Simulation summary

## tetragonal HfTiVN3 in I4mm, #107
r²SCAN results
E_f: -1.6 eV per atom

## rhombohedral Sc2AlGaO6 in R3, #146
BLYP results
remark: doubtful: it includes the strain energy of another functional's geometry
E_f: -3.2 eV per atom